Calculated properties

formula  symmetry  case  theory  remark  result
rhombohedral Pb$_2$S$_5$Sn$_2$Zn  R3m, rhombohedral  -  MACE-MPA-0 (machine-learned potential)  doubtful: it relaxed to a cell whose proportions differ from the given one's by over 8%  lowest optical phonon at the zone centre (negative if imaginary) -28.20 cm⁻¹
hexagonal As$_3$InTi$_4$  P6$_3$/mmc, hexagonal  -  MACE-MPA-0 (machine-learned potential)  -  lowest optical phonon at the zone centre (negative if imaginary) 44.53 cm⁻¹
hexagonal HfPo  P6$_3$/mmc, hexagonal  -  GGA-PBEsol  -  lowest optical phonon at the zone centre (negative if imaginary) 75.73 cm⁻¹
gray arsenic  -  +1% uniaxial strain along [1-100]  r2SCAN+D3(BJ)  -  lowest optical phonon at the zone centre (negative if imaginary) 181.8 cm⁻¹
tetragonal Mg$_5$Zr$_4$  I4/mmm, tetragonal  -  GGA-PBEsol  -  lowest optical phonon at the zone centre (negative if imaginary) 109.3 cm⁻¹
hexagonal Ba$_2$BiLi$_2$P  P$\bar{6}$m2, hexagonal  -  PET-OMat-S (machine-learned potential)  -  lowest optical phonon at the zone centre (negative if imaginary) 56.88 cm⁻¹
VAl4  I4/m  -  r²SCAN  -  lowest optical phonon at the zone centre (negative if imaginary) 230.9 cm⁻¹
orthorhombic F$_5$LuSr  Immm, orthorhombic  -  PET-MAD-S 1.6 (machine-learned potential)  -  lowest optical phonon at the zone centre (negative if imaginary) -42.13 cm⁻¹
monoclinic C$_6$H$_5$N$_3$OS  P2$_1$, monoclinic  at 2 GPa  r2SCAN+D3(BJ)  -  lowest optical phonon at the zone centre (negative if imaginary) 36.92 cm⁻¹
tetragonal Pt$_3$Sc$_4$Zn  P4/mmm, tetragonal  -  MACE-MPA-0 (machine-learned potential)  -  lowest optical phonon at the zone centre (negative if imaginary) 52.61 cm⁻¹
orthorhombic As$_2$GaIn$_3$Sb$_2$  Pmm2, orthorhombic  -  N12  -  lowest optical phonon at the zone centre (negative if imaginary) 34.85 cm⁻¹
MgAu4As2  P42/mnm  -  MACE-MPA-0 (machine-learned potential)  -  lowest optical phonon at the zone centre (negative if imaginary) -73.55 cm⁻¹
orthorhombic GaNi$_2$Sc  Cmcm, orthorhombic  -  MACE-MPA-0 (machine-learned potential)  -  lowest optical phonon at the zone centre (negative if imaginary) 80.22 cm⁻¹
TiCo2Sn  P4/mmm  -1% biaxial strain in the (001) plane  GGA-PBEsol  -  lowest optical phonon at the zone centre (negative if imaginary) 140.2 cm⁻¹
Fe2Te  C2/m  -  PET-OMat-S (machine-learned potential)  -  lowest optical phonon at the zone centre (negative if imaginary) 35.81 cm⁻¹
orthorhombic Co$_2$NiSn$_2$  Pmma, orthorhombic  -  PET-OMat-S (machine-learned potential)  -  lowest optical phonon at the zone centre (negative if imaginary) 85.85 cm⁻¹
rhombohedral Ge$_2$Pt$_2$Si  R3m, rhombohedral  -  PET-OMAD-S (machine-learned potential)  -  lowest optical phonon at the zone centre (negative if imaginary) 14.10 cm⁻¹
triclinic C$_8$H$_{10}$ClN$_3$O  P$\bar{1}$, triclinic  at 0.5 GPa  PET-OMAD-S+D3(BJ) (machine-learned potential)  doubtful: it relaxed to a cell whose proportions differ from the given one's by over 8%  lowest optical phonon at the zone centre (negative if imaginary) 49.52 cm⁻¹
Pb2GeO4  P21/c  -  SevenNet-0 (machine-learned potential)  -  lowest optical phonon at the zone centre (negative if imaginary) 25.67 cm⁻¹
tetragonal AlRu$_5$Ti$_4$  P4/mmm, tetragonal  -  GGA-PBEsol  -  lowest optical phonon at the zone centre (negative if imaginary) 72.29 cm⁻¹
tetragonal CuPPt$_5$  P4/mmm, tetragonal  -  GGA-PBEsol  -  lowest optical phonon at the zone centre (negative if imaginary) 58.31 cm⁻¹
rhombohedral Cu$_2$Mo$_2$Nb$_3$  R3m, rhombohedral  -  PET-OMAD-S (machine-learned potential)  -  lowest optical phonon at the zone centre (negative if imaginary) -62.01 cm⁻¹
orthorhombic BeHgMgS$_3$  Imm2, orthorhombic  -  MACE-MPA-0 (machine-learned potential)  -  lowest optical phonon at the zone centre (negative if imaginary) 45.36 cm⁻¹
cubic FeO$_6$Sr$_2$Y  Fm$\bar{3}$m, cubic  -  MACE-MPA-0+D3(BJ) (machine-learned potential)  -  lowest optical phonon at the zone centre (negative if imaginary) -141.7 cm⁻¹
rhombohedral IrNb$_7$  R$\bar{3}$m, rhombohedral  -  SevenNet-l3i5 (machine-learned potential)  -  lowest optical phonon at the zone centre (negative if imaginary) 67.08 cm⁻¹
orthorhombic Ca$_2$N$_4$SrW  Pmn2$_1$, orthorhombic  -  PET-MAD-S 1.6 (machine-learned potential)  -  lowest optical phonon at the zone centre (negative if imaginary) 80.14 cm⁻¹
tetragonal TaW$_8$  I4/mmm, tetragonal  -  MACE-MPA-0 (machine-learned potential)  -  lowest optical phonon at the zone centre (negative if imaginary) 120.0 cm⁻¹
trigonal BaHfNb$_2$O$_8$  P$\bar{3}$m1, trigonal  -  CHGNet 0.3.0 (machine-learned potential)  -  lowest optical phonon at the zone centre (negative if imaginary) -45.46 cm⁻¹
MgSc2SiO6  R-3  -  GGA-PBEsol  -  lowest optical phonon at the zone centre (negative if imaginary) 217.7 cm⁻¹; mean electronic relative permittivity 4.268; long-wavelength refractive index (mean over directions) 2.066; birefringence (extraordinary less ordinary index) -0.090
tetragonal CoMgPb  P4/nmm, tetragonal  -  vdW-DF2  -  lowest optical phonon at the zone centre (negative if imaginary) 61.04 cm⁻¹
trigonal CSiSn$_6$  P3m1, trigonal  -  GFN1-xTB (tight binding)  -  lowest optical phonon at the zone centre (negative if imaginary) -35.46 cm⁻¹
tetragonal CaSnTe$_2$  P4/mmm, tetragonal  -  vdW-DF-cx  -  lowest optical phonon at the zone centre (negative if imaginary) 21.93 cm⁻¹